Computed values

Formula, Symmetry, Case, Functional, Result
MoTe2 (molybdenum(IV) telluride), -, "freestanding sheet, bilayer, parallel stacking, Te above a hollow site", rev-vdW-DF2, cell parameter a 3.534 angstrom; mean NN distance 2.730 angstrom; thickness excluding van der Waals radii 10.69 angstrom; spacing d between monolayer centers in the bilayer 7.063 angstrom
NbSSe, -, "freestanding sheet, bilayer, parallel stacking, Se over S", PBE+D3(BJ), cell parameter a 3.366 angstrom; mean NN distance 2.508 angstrom; thickness excluding van der Waals radii 9.805 angstrom; spacing d between monolayer centers in the bilayer 6.558 angstrom
PbBi2Te4, -, "freestanding sheet, bilayer, parallel stacking, Te over Bi", rev-vdW-DF2, cell parameter a 4.439 angstrom; mean NN distance 3.144 angstrom; thickness excluding van der Waals radii 25.94 angstrom; spacing d between monolayer centers in the bilayer 14.53 angstrom
PtPdGe2, Pmc21, -, DFT-PBE, cell parameter a 3.697 angstrom; length of lattice vector b 6.248 angstrom; c-axis lattice parameter 5.801 angstrom; ρ 11.07 g/cm³; mean NN distance 2.514 angstrom; Pd–neighbour distance averaged over the 10 closest atoms 2.767 angstrom